{"compound": "orthorhombic Au1 Br2 Cs2 I1 Rb2", "space_group": "Cmmm, no. 65", "method": "PET-MAD-S 1.6+D3(BJ) (machine-learned potential)", "GH [GPa]": 6.12, "Young's modulus E in the Hill approximation [GPa]": 15.55, "highest Gamma-point phonon wavenumber of the calculated cell [1/cm]": 89.49, "E_mix (ref. Cs₂Rb₂AuBr₃ and Cs₂Rb₂AuI₃, both Cmmm) [meV/atom]": 6.440, "isotropic Poisson ratio (VRH)": 0.270, "polycrystalline longitudinal sound velocity [km s⁻¹]": 2.163}
{"compound": "tetragonal Al3 B1 N2 P2", "space_group": "P4̄m2, no. 115", "method": "PBEsol", "GH [GPa]": 91.88, "Young's modulus E in the Hill approximation [GPa]": 229.3, "C11 [GPa]": 297.4, "C12 [GPa]": 47.23, "C13 [GPa]": 116.1}
{"compound": "orthorhombic Al1 Mn1 Pb1", "space_group": "Pnma, no. 62", "method": "PBEsol", "GH [GPa]": 22.04, "Young's modulus E in the Hill approximation [GPa]": 59.30, "maximum spin magnetic moment on a single atom [μ_B]": 2.957, "isotropic Poisson ratio (VRH)": 0.345, "polycrystalline longitudinal sound velocity [km s⁻¹]": 3.321, "S-wave velocity of the polycrystalline material [km s⁻¹]": 1.615}
{"compound": "cubic Ag1 Cl6 Cs1 Fr1 In1", "space_group": "F4̄3m, no. 216", "method": "PET-MAD-S 1.6 (machine-learned potential)", "GH [GPa]": 15.02, "Young's modulus E in the Hill approximation [GPa]": 38.72, "highest Gamma-point phonon wavenumber of the calculated cell [1/cm]": 269.2, "E_mix (ref. Fr₂AgInCl₆ and Cs₂AgInCl₆, both Fm3̄m) [meV/atom]": -4.043, "isotropic Poisson ratio (VRH)": 0.289, "polycrystalline longitudinal sound velocity [km s⁻¹]": 3.349}
{"compound": "rhombohedral Fe1 Ta2 Zn3", "space_group": "R3̄m, no. 166", "method": "MACE-MPA-0 (machine-learned potential)", "remark": "not the ground state", "GH [GPa]": 74.34, "Young's modulus E in the Hill approximation [GPa]": 193.8, "C11 [GPa]": 242.0, "C12 [GPa]": 118.2, "C13 [GPa]": 122.7, "C33 [GPa]": 271.8}
{"compound": "trigonal Li₂SiF₆ (lithium hexafluorosilicate)", "space_group": "P3̄1m, no. 162", "method": "PBEsol", "GH [GPa]": 41.61, "Young's modulus E in the Hill approximation [GPa]": 102.8, "C11 [GPa]": 114.0, "C12 [GPa]": 32.78, "C13 [GPa]": 33.53}
{"compound": "Ga3Al2As4Sb", "space_group": "R3m", "method": "PET-OMAD-S (machine-learned potential)", "GH [GPa]": 34.23, "Young's modulus E in the Hill approximation [GPa]": 86.29, "C11 [GPa]": 111.7, "C12 [GPa]": 36.94, "C13 [GPa]": 30.49, "C33 [GPa]": 121.2}
{"compound": "orthorhombic Ga3 Rh3 Ti3 V2 W1", "space_group": "Imm2, no. 44", "method": "MACE-MPA-0 (machine-learned potential)", "GH [GPa]": 86.94, "Young's modulus E in the Hill approximation [GPa]": 227.8, "highest Gamma-point phonon wavenumber of the calculated cell [1/cm]": 271.8, "E_mix (ref. TiVRhGa and TiWRhGa, both F4̄3m) [meV/atom]": -3.169, "isotropic Poisson ratio (VRH)": 0.310, "polycrystalline longitudinal sound velocity [km s⁻¹]": 5.899}